{"compound": "Ga7AlSe5S3", "space_group": "P3m1, no. 156", "method": "rev-vdW-DF2", "calculated energy gap [eV]": 1.03}
{"compound": "Li3NbO4", "space_group": "I-42m, no. 121", "method": "HSE06 hybrid DFT", "calculated energy gap [eV]": 7.10}
{"compound": "Pb2CdS3", "space_group": "I4/mmm, no. 139", "system": "+0.5% isotropic strain within the (110) plane", "method": "HSE06 hybrid DFT", "calculated energy gap [eV]": 0.88}
{"compound": "CrCo3", "space_group": "I4/mmm", "method": "PBEsol+SOC", "remark": "doubtful", "calculated energy gap [eV]": 0.00}
{"compound": "Zn2VSe4", "space_group": "I-4", "method": "r2SCAN meta-GGA", "calculated energy gap [eV]": 0.00}
{"compound": "MnTe2", "space_group": "Cmce, no. 64", "method": "DFT-LDA", "calculated energy gap [eV]": 0.00}
{"compound": "VAu3", "space_group": "Pm-3m", "system": "spins up-up-down-down", "method": "HSE06 hybrid DFT", "calculated energy gap [eV]": 0.00}
{"compound": "C4H9PO4Se", "space_group": "Pc", "method": "evGW@r2SCAN", "calculated energy gap [eV]": 7.43}
{"compound": "VAu2", "space_group": "P6/mmm, no. 191", "method": "DFT (PBEsol)", "remark": "not the ground state; doubtful", "calculated energy gap [eV]": 0.00}
{"compound": "Al2InAs3", "space_group": "Cmc21", "system": "-0.75% uniaxial strain along [001]", "method": "sX-LDA", "calculated energy gap [eV]": 1.69}
{"compound": "GaAlBAs3", "space_group": "Cm, no. 8", "method": "GW (G0W0@r2SCAN)", "calculated energy gap [eV]": 1.42}
{"compound": "In6Ag2Ga", "space_group": "P-3m1, no. 164", "method": "revTPSS", "calculated energy gap [eV]": 0.00}
{"compound": "cytosine monohydrate (C4H7N3O2)", "method": "DFT-LDA", "calculated energy gap [eV]": 3.07}
{"compound": "Mn3ZnC2", "space_group": "P6_3/mmc, no. 194", "system": "FM", "method": "HSE06 hybrid DFT", "calculated energy gap [eV]": 0.00}
{"compound": "K6O2ClBr", "space_group": "Cmmm, no. 65", "method": "DD-PBE0", "calculated energy gap [eV]": 3.74}
{"compound": "CS2", "space_group": "P4_2/mnm, no. 136", "method": "r2SCAN0", "calculated energy gap [eV]": 5.00}
{"compound": "bcc Sb", "method": "GW (G0W0@PBE)", "calculated energy gap [eV]": 0.00, "observed": "Sb (amorphous): band gap 0.1 eV"}
{"compound": "MnFePd2", "space_group": "I4/mmm", "system": "on the lattice of TiFePd2", "method": "HSE06 hybrid DFT", "calculated energy gap [eV]": 0.00}
{"compound": "W5MoN6", "space_group": "P3m1, no. 156", "method": "HISS+SOC", "calculated energy gap [eV]": 0.00}
{"compound": "PdCo2PtSn2", "space_group": "P3m1, no. 156", "method": "DFT-LDA", "calculated energy gap [eV]": 0.00}
{"compound": "orthorhombic perovskite ScVO3", "system": "uniaxial strain ε = +0.5% along [010]", "method": "DFT (PBEsol)", "calculated energy gap [eV]": 0.00}
{"compound": "Ga5N3As2", "space_group": "C2, no. 5", "method": "DFT (PBEsol)", "calculated energy gap [eV]": 0.52}
{"compound": "WNi8", "space_group": "I4/mmm, no. 139", "system": "uniaxial strain ε = -2.4% along [100]", "method": "HSE06 hybrid DFT", "calculated energy gap [eV]": 0.00}
{"compound": "La2Ni2SnSiAs2", "space_group": "P4mm, no. 99", "system": "(001)-plane biaxial strain: +1%, cell clamped out of plane", "method": "r2SCAN meta-GGA", "calculated energy gap [eV]": 0.00}
{"compound": "Sn4Ta4TeSe3", "space_group": "I4mm, no. 107", "method": "HSEsol", "calculated energy gap [eV]": 0.00}
{"compound": "AuCl3", "space_group": "P2_1/c, no. 14", "system": "uniaxial strain ε = -1.5% along [100]", "method": "HSE06+D3", "calculated energy gap [eV]": 2.58}
{"compound": "Ba2TlVO6", "space_group": "R-3, no. 148", "method": "r2SCAN meta-GGA", "remark": "doubtful", "calculated energy gap [eV]": 1.74}
{"compound": "MgCd3Te4", "space_group": "P2_1/m, no. 11", "method": "optPBE-vdW", "calculated energy gap [eV]": 0.00}
{"compound": "TaNbSn4", "space_group": "I422, no. 97", "method": "PBEsol+DMFT", "calculated energy gap [eV]": 0.00}
{"compound": "Ag", "space_group": "Im-3m", "system": "at 2 GPa", "method": "rVV10", "calculated energy gap [eV]": 0.00, "observed": "Ag (Fm-3m) at ambient pressure: band gap 0 eV (a metal, no gap)"}
{"compound": "CuFeBr2I2", "space_group": "P1, no. 1", "system": "+1% isotropic strain within the (001) plane", "method": "HSE03", "calculated energy gap [eV]": 1.80}
{"compound": "CdSiP2 chalcopyrite", "system": "uniaxial strain ε = -2.4% along [110]", "method": "r2SCAN0+SOC", "calculated energy gap [eV]": 2.89, "observed": "unstrained CdSiP2 (I-42d): band gap 2.2 eV"}